Simulation summary

According to DFT-PBEsol, CoFe2Ni2Pd3 [Amm2] has a density of states N(E) averaged over approximately E_F ± 0.2 eV of 0.695 states/eV per atom, an electron spin polarization in an energy window around E_F of -57.92 % and a maximum site-projected spin moment of 2.982 μB.